Calculated properties

compound & symmetry & case & theory & remark & result \\
\hline
rhombohedral LaAlO3 & R-3c & Bi on Al's site, net spin 0 μB at charge +2 and 1 μB at charge +1 & DFT (r2SCAN) & one charge is never the lowest (negative U); this method missed its lab check & trap level E_t − E_v (+1/+2) 2.28 eV; trap depth E_c − E_t (+1/+2) 2.11 eV \\
hafnium zirconate (HfZrO4) & Pc & N(O)–Al(Zr) complex, polar orthorhombic phase, Hf and Zr in alternate (001) planes, charge +1, spin 1/2, on the O site with 1 Hf and 2 Zr at a mean 2.11 Å, about C1 symmetry, nucleus: Hf with 7 O at 2.05 to 2.27 Å, 3.06 Å from the atom with the most spin & PBEsol on HSE06 geometries & the isotropic part lacks core polarization & ¹⁷⁷Hf isotropic hyperfine parameter a_iso 33.4 MHz; ¹⁷⁷Hf dipolar HFC A_dip (A∥ = A_iso + 2A_dip) 2.89 MHz \\
Ga2O3 with an amorphous structure & - & O atom (of a hydroxyl; neighbours Ga at 1.82 Å (which has 4 O), Ga at 2.04 Å (4 O); H at 0.979 Å; 0.98 Å from the defect) at interstitial H (charge -1; as a hydroxyl; nearest metals Ga at 2.4 Å, Ga at 2.6 Å, Ga at 3.0 Å, Ga at 3.4 Å and Ga at 3.4 Å) & DFT (r2SCAN) & such values missed their lab check; a learned potential made the glass; metals trap two of the electrons; includes a lasting rearrangement of the glass; the sign means little, as η is near 1 & nuclear quadrupole coupling constant C_Q of ¹⁷O 7.40 MHz; quadrupole asymmetry parameter η 0.91 \\
P diffusion in bulk hcp Ru & - & - & RPBE & the same calculation in r2SCAN missed its lab check & substitutional phosphorus energy relative to the most stable phosphorus state there 0.00 eV; energy difference between the substitutional P–vacancy pair on Ru sites and the most stable state of P there 2.17 eV; ΔE of the P interstitial or interstitialcy vs. the most stable P configuration there 2.77 eV \\
amorphous In-Ga oxide (In:Ga = 1:2) & - & O atom (neighbours Ga at 1.90 Å (which has 4 O), Ga at 2.02 Å (5 O), In at 2.04 Å (4 O); 3.97 Å from the defect) at an O vacancy (charge +2; the missing O was bonded to 3 Ga; nearest metals Ga at 2.1 Å, Ga at 2.4 Å, Ga at 2.5 Å, In at 3.2 Å and Ga at 3.3 Å), 1 eV broadening, energy scale calibrated to ZnO's measured peak & LAK with a full core hole on r2SCAN geometries & not checked against measurements; a learned potential made the glass & peak absorption cross section at the oxygen K edge (1st peak out of 4) 1.13 Mb; oxygen K-edge photoabsorption cross section at peak 2 of 4 0.70 Mb; peak absorption cross section σ_peak at the oxygen K edge (3rd peak out of 4) 0.54 Mb; cross section at the 4th of 4 maxima in the O K-edge XANES 0.41 Mb \\
rutile germanium oxide & P4_2/mnm & Fe(Ge), N↑ − N↓ equivalent to 4 μB at q = 0 and 5 μB at q = -1, higher-lying local minimum at q = 0 & DD-r2SCAN & - & trap level E_t − E_v (-1/0) 1.22 eV; trap depth E_c − E_t (-1/0) 3.78 eV \\
amorphous-phase Nb2O5 & - & reaction Nb-O + H2 → Nb-H + H-O of one molecule with one Nb-O bond, at one 1.88 Å bond picked for a low transition state and for a low product, with the attacked Nb bonded to 5 O, and the leaving O to 2 Nb at an angle of 99° to the bond, with the molecule beside it, before it reacts & r2SCAN+rVV10 & a learned potential made the glass & distance between the attacked Nb and the leaving O 1.92 Å; distance of the molecule's attacking hydrogen atom from the attacked niobium atom 2.16 Å; d(H_attacking–H_transferred) 0.76 Å; interatomic distance between the departing O and the migrating H 2.01 Å \\
O2 adsorbate on the W-terminated face of bare WC(0001) & - & adsorbed as the whole molecule, 1.14 per square nanometre & r2SCAN+rVV10 in VASP & this method missed its lab check; may be in another magnetic state; at best metastable, as a reacted form is lower in r2SCAN+rVV10 & ΔE_ads (negative means binding) -0.85 eV \\